Calculated properties

[DFT-r2SCAN] monoclinic HfO2, Mo at an interstitial site, net spin 1 μB at charge -3 and 0 μB at charge -4 (remark: one charge is never the lowest (negative U); one charge would lose its carrier to a band; such values missed their lab check): relaxation energy (charge -3, from the geometry of charge -4) = 0.92 eV, Huang Rhys factor (charge -3, from the geometry of charge -4) = 40, effective phonon energy (charge -3, along the -3/-4 configuration coordinate) = 17 meV, effective phonon energy (charge -4, along the -3/-4 configuration coordinate) = 17 meV
[DD-r2SCAN] diamond cubic Si in Fd-3m, Co on Si's site, net spin 1 μB at charge 0 and 2 μB at charge -1 (remark: may be a broken-symmetry spin state; such values missed their lab check): relaxation energy (charge 0, from the geometry of charge -1) = 0.12 eV, Huang Rhys factor (charge 0, from the geometry of charge -1) = 5.9, effective phonon energy (charge 0, along the 0/-1 configuration coordinate) = 20 meV, relaxation energy (charge -1, from the geometry of charge 0) = 0.12 eV, Huang Rhys factor (charge -1, from the geometry of charge 0) = 6.2, effective phonon energy (charge -1, along the 0/-1 configuration coordinate) = 19 meV
[DFT-r2SCAN] monoclinic ZrO2, F at an interstitial site, net spin 2 μB at charge +1 and 1 μB at charge 0, in a metastable form at charge 0 (remark: the same atoms are lower as another defect; from an extrapolated curve; such values missed their lab check): relaxation energy (charge +1, from the geometry of charge 0) = 1.01 eV, Huang Rhys factor (charge +1, from the geometry of charge 0) = 29
[DFT-r2SCAN] wurtzite GaN, defect pair of H at an interstitial site and a missing Ga atom, net spin 2 μB at charge 0 and 1 μB at charge -1 (remark: the spin is unsure; such values missed their lab check): relaxation energy (charge 0, from the geometry of charge -1) = 0.35 eV, Huang Rhys factor (charge 0, from the geometry of charge -1) = 10, effective phonon energy (charge 0, along the 0/-1 configuration coordinate) = 24 meV, relaxation energy (charge -1, from the geometry of charge 0) = 0.36 eV, Huang Rhys factor (charge -1, from the geometry of charge 0) = 8.2, effective phonon energy (charge -1, along the 0/-1 configuration coordinate) = 33 meV
[HISS] zinc-blende SiGe in F-43m, no. 216, Tc-on-Si substitution, an ordered alloy, net spin 2 μB at charge +1 and 1 μB at charge 0 (remark: such values missed their lab check): relaxation energy (charge +1, from the geometry of charge 0) = 0.08 eV, Huang Rhys factor (charge +1, from the geometry of charge 0) = 3.3, effective phonon energy (charge +1, along the +1/0 configuration coordinate) = 24 meV, relaxation energy (charge 0, from the geometry of charge +1) = 0.09 eV, Huang Rhys factor (charge 0, from the geometry of charge +1) = 3.3, effective phonon energy (charge 0, along the +1/0 configuration coordinate) = 26 meV
[DFT-HSE06] low quartz (SiO2), C-on-O substitution, net spin 0 μB at charge +2 and 1 μB at charge +1 (remark: one charge is never the lowest (negative U); such values missed their lab check): relaxation energy (charge +2, from the geometry of charge +1) = 1.53 eV, Huang Rhys factor (charge +2, from the geometry of charge +1) = 23, effective phonon energy (charge +2, along the +2/+1 configuration coordinate) = 59 meV, relaxation energy (charge +1, from the geometry of charge +2) = 1.56 eV, Huang Rhys factor (charge +1, from the geometry of charge +2) = 23, effective phonon energy (charge +1, along the +2/+1 configuration coordinate) = 61 meV
[DFT-r2SCAN] β-Si3N4 in P63/m, no. 176, Hg-on-Si substitution, net spin 1 μB at charge -1 and 0 μB at charge -2 (remark: such values missed their lab check): relaxation energy (charge -1, from the geometry of charge -2) = 0.46 eV, Huang Rhys factor (charge -1, from the geometry of charge -2) = 5.6, effective phonon energy (charge -1, along the -1/-2 configuration coordinate) = 62 meV, relaxation energy (charge -2, from the geometry of charge -1) = 0.50 eV, Huang Rhys factor (charge -2, from the geometry of charge -1) = 6.0, effective phonon energy (charge -2, along the -1/-2 configuration coordinate) = 66 meV
[DFT-r2SCAN] HfZrO4 in Pc, no. 7, Mn-on-Hf substitution, net spin 2 μB at charge +1 and 3 μB at charge 0 (remark: the spin is unsure; may be a broken-symmetry spin state; from an extrapolated curve; such values missed their lab check): relaxation energy (charge +1, from the geometry of charge 0) = 0.77 eV, Huang Rhys factor (charge +1, from the geometry of charge 0) = 23
[HISS] 4H-SiC in P63mc, no. 186, Pd-on-Si substitution, on the hexagonal site of Si, net spin 2 μB at charge 0 and 3 μB at charge -1 (remark: such values missed their lab check): relaxation energy (charge 0, from the geometry of charge -1) = 0.30 eV, Huang Rhys factor (charge 0, from the geometry of charge -1) = 4.2, effective phonon energy (charge 0, along the 0/-1 configuration coordinate) = 63 meV, relaxation energy (charge -1, from the geometry of charge 0) = 0.32 eV, Huang Rhys factor (charge -1, from the geometry of charge 0) = 4.3, effective phonon energy (charge -1, along the 0/-1 configuration coordinate) = 66 meV
[DD-r2SCAN] zinc-blende InP in F-43m, no. 216, Au-on-In substitution, net spin 3 μB at charge +1 and 2 μB at charge 0 (remark: the spin is unsure; such values missed their lab check): relaxation energy (charge +1, from the geometry of charge 0) = 0.14 eV, Huang Rhys factor (charge +1, from the geometry of charge 0) = 11, effective phonon energy (charge +1, along the +1/0 configuration coordinate) = 10 meV, relaxation energy (charge 0, from the geometry of charge +1) = 0.15 eV, Huang Rhys factor (charge 0, from the geometry of charge +1) = 12, effective phonon energy (charge 0, along the +1/0 configuration coordinate) = 11 meV
[HISS] C in Fd-3m, Al on C's site, net spin 2 μB at charge +1 and 1 μB at charge 0 (remark: such values missed their lab check): relaxation energy (charge +1, from the geometry of charge 0) = 0.22 eV, Huang Rhys factor (charge +1, from the geometry of charge 0) = 2.6, effective phonon energy (charge +1, along the +1/0 configuration coordinate) = 85 meV, relaxation energy (charge 0, from the geometry of charge +1) = 0.31 eV, Huang Rhys factor (charge 0, from the geometry of charge +1) = 2.7, effective phonon energy (charge 0, along the +1/0 configuration coordinate) = 117 meV
[DFT-r2SCAN] InGaZnO4 in P2/m, Os on Ga's site, with its cations ordered, net spin 2 μB at charge +1 and 3 μB at charge 0 (remark: a lower electronic state was found; one charge would lose its carrier to a band; from an extrapolated curve; such values missed their lab check): relaxation energy (charge 0, from the geometry of charge +1) = 0.93 eV, Huang Rhys factor (charge 0, from the geometry of charge +1) = 31